According to DFT-LDA, (Sr, Hf)-codoped w-GaN with Sr on 8.33% and Hf on 8.33% of cation sites (σ = 0, monodomain, single SQS configuration, Ga$_{40}$Sr$_4$Hf$_4$N$_{48}$) (remark: not checked against measurements) has a piezoelectric constant e33 of 0.97 C/m², a piezoelectric constant e31 of -0.47 C/m², a piezoelectric constant e15 of -0.35 C/m² and a piezoelectric constant e31,f of a clamped film of -0.82 C/m².

According to harmonic transition-state theory on optB88-vdW//rev-vdW-DF2, the reaction SiH3CH3* → SiH2CH3* + H* on Si-terminated PtSi(011) (axes b < a < c) precovered with 17.7 Pt per nm² (1.58 nm² cell) (remark: the same calculation in rev-vdW-DF2 missed its lab check on clean surfaces' barriers; no saddle was found on the path) has a log10 of the reaction probability per collision from the gas (300 °C) of 0.0.

According to DD-RSH-CAM, K on Al's site in InAl3As4 (space group P-43m) (an ordered alloy) has a distance from the K atom to its nearest neighbour, As (charge +1) of 2.98 Å, a displacement of the K atom from the lattice site (charge +1) of 0.77 Å, a distance from the K atom to its nearest neighbour, As (charge 0) of 2.93 Å, a displacement of the K atom from the lattice site (charge 0) of 0.82 Å, a distance from the K atom to its nearest neighbour, As (charge -1) of 2.86 Å and a displacement of the K atom from the lattice site (charge -1) of 0.65 Å.

According to DD-PBE0 on HSE06 geometries, a Fe$_\text{Ge}$ center in rutile GeO$_2$ (space group No. 136) (charge 0, spin 1, about D2h symmetry, nucleus: O with 3 Ge at 1.87 to 1.93 Å, 4.31 Å from the atom with the most spin, mean of 2 alike) has an isotropic ¹⁷O hyperfine coupling a of 0.26 MHz, an axial ¹⁷O hyperfine coupling b (A∥ = a + 2b) of 0.38 MHz, a quadrupole coupling eQVzz/h of ¹⁷O of 8.21 MHz and a net spin on the atom (in its Voronoi cell) of -0.004 electrons.

According to HISS, an O vacancy close to the o-Hf$_{0.5}$Zr$_{0.5}$O$_2$(100)/a-SiO$_2$ heterointerface (depth into orthorhombic Hf$_{0.5}$Zr$_{0.5}$O$_2$ from interface 1: 3.0 Å) (remark: one site in one model; shallow levels aren't counted; a nearby site is lower; a lower state of another sort isn't counted) has a stable charge with the Fermi level at the VBM of orthorhombic Hf0.5Zr0.5O2 of 2 e and a stable charge with the Fermi level at the CBM of orthorhombic Hf0.5Zr0.5O2 of -2 e.

According to RPBE on r2SCAN geometries, Ga on Ni's site in amorphous Ni50Ta50 (mean over sites) (remark: the same calculation in r2SCAN missed its lab check; a learned potential made the glass; only 2 sites gave a value; sites were chosen for an easy hop of the host's atom) has an activation energy of the vacancy hop relative to Ni's own (barrier difference less binding) of -0.04 eV.

According to binary-encounter-Bethe (BEB) theory on G0W0 levels//ωB97X-D3(BJ), gaseous W(CO)5(NMe3) (name: pentacarbonyl(trimethylamine)tungsten) (remark: not checked against measurements) has a peak total electron-impact ionization cross section of 33.2 Å² and an electron energy at the peak of the ionization cross section of 80 eV.

At the r2SCAN with semicore states level, an O atom (bonded to 4 In at 2.14 to 2.19 Å) in amorphous In-Zn mixed oxide with a molar In-to-Zn ratio of 5:1 (undefected host, quenched structure no. 5) (remark: such values missed their lab check; a learned potential made the glass) shows a quadrupole coupling C_Q of ¹⁷O of 1.47 MHz.